With DFT (PBE), we obtain for rock-salt CaSe [Fm-3m] an electron band mass of 0.40 m_e. With DFT-LDA, we obtain for monoclinic Na2LiRh3O6 [No. 12] (remark: doubtful) an electron band mass of 1.23 m_e.